[HISS] tetragonal germanium(IV) oxide, Ag substitutional on Ge, total magnetic moment 2 μB for q = -1 and 1 μB for q = -2: ΔQ (-1/-2) = 1.27 amu^½ Å, maximum displacement of any atom between the q = -1 and q = -2 geometries = 0.14 Å
[HSE06] substitutional Zn on an Si site near the amorphous SiO₂/amorphous InGaZnO₄ interface, z = 1.0 Å into a-SiO₂ (z = 0 at interface 1), bonding neighbors: 4 O (remark: one site in one model; one charge is only metastable; includes a wider rearrangement of the stack; involves a charge at which the stack's own anions bond to each other; not converged with the cell's size; this method missed its lab check; includes rebonding): ΔQ (+1/0) = 17.5 amu^½ Å
[HISS] magnesium monoxide (MgO) (Fm3̄m), Sn substitutional on Mg, total magnetic moment 1 μB for q = +1 and 0 μB for q = 0 (remark: one charge is never the lowest (negative U)): ΔQ (+1/0) = 1.28 amu^½ Å, maximum displacement of any atom between the q = +1 and q = 0 geometries = 0.12 Å
[HSE06] β-trisilicon tetranitride (P6₃/m), B–Si complex (B_Si–Si_N), 3-fold Si-coordinated N site, mean distance 1.74 Å, total magnetic moment 1 μB for q = -1 and 0 μB for q = -2, metastable configuration for q = -1 (remark: one charge is never the lowest (negative U); the same atoms are lower as another defect): ΔQ (-1/-2) = 2.71 amu^½ Å, maximum displacement of any atom between the q = -1 and q = -2 geometries = 0.44 Å
[r2SCAN] HfSiO4 (I41/amd), Mn on Hf's site, net spin 4 μB at charge -1 and 5 μB at charge -2: ΔQ (-1/-2) = 2.68 amu^½ Å, maximum displacement of any atom between the q = -1 and q = -2 geometries = 0.17 Å
[HISS] m-hafnium(IV) oxide, Sn–H complex (Sn_Hf–Hᵢ), spin magnetic moments of 0 and 1 μB in charge states -1 and -2, respectively, metastable in charge state -1 (remark: one charge is never the lowest (negative U); the pair isn't bound at some charges): ΔQ (-1/-2) = 2.75 amu^½ Å, maximum displacement of any atom between the q = -1 and q = -2 geometries = 0.24 Å
[DD-r²SCAN] A-type lanthanum sesquioxide, C substitutional on La, spin magnetic moments of 0 and 1 μB in charge states -1 and -2, respectively, metastable in charge state -1 (remark: it has rearranged away from the named sites; one charge is never the lowest (negative U); the same atoms are lower as another defect): ΔQ (-1/-2) = 3.15 amu^½ Å, maximum displacement of any atom between the q = -1 and q = -2 geometries = 0.28 Å
[HISS] indium gallium zinc oxide (InGaZnO₄) (P2/m), Hf–O complex (Hf_In–Oᵢ), cations ordered, In site, first shell of 6 O with mean distance 2.19 Å, m_tot = 1 μB at q = 0 and 0 μB at q = -1 (remark: one charge is never the lowest (negative U)): ΔQ (0/-1) = 3.52 amu^½ Å, maximum displacement of any atom between the q = 0 and q = -1 geometries = 0.23 Å